Calculated properties

Task: estimate the vdW-DF-cx result for Ni3 W4 [Fmm2, orthorhombic] (remark: doubtful: it includes the strain energy of another functional's geometry).
Answer: E_form 0.1 eV/atom

Task: estimate the r²SCAN+D3(BJ) result for Al1 As1 B1 Sb1 [R3m, rhombohedral] (remark: doubtful: it includes the strain energy of another functional's geometry).
Answer: E_form 0.0 eV/atom

Task: estimate the WC result for Ag6 Au1 In4 Pd1 [Cm, monoclinic] (remark: doubtful: it includes the strain energy of another functional's geometry).
Answer: E_form -0.1 eV/atom

Q: What does GGA-PBEsol give for AgAuNi2In8 [P422]?
A: The E_form is -0.1 eV/atom.

Task: estimate the GGA-PBEsol result for TaWTi [P3m1] (remark: doubtful: it includes the strain energy of another functional's geometry).
Answer: E_form 0.3 eV/atom

Q: What does r²SCAN give for In1 N3 Sc1 Y1 [C2/m, monoclinic] (C2/m site ordering, fraction of unlike pairs = 57%)?
A: The E_form is -1.4 eV/atom.

Task: estimate the GGA-PBE result for B2 Ir4 P1 V1 [I4/mcm, tetragonal].
Answer: E_form -0.2 eV/atom

Q: What does GGA-PBE give for rock-salt InN (NaCl-type starting structure)?
A: The E_form is 0.3 eV/atom.
Measurements on InN (wurtzite, P63mc) find a formation enthalpy of -4.6 kcal/mol, or -0.0997 eV/atom (298 K).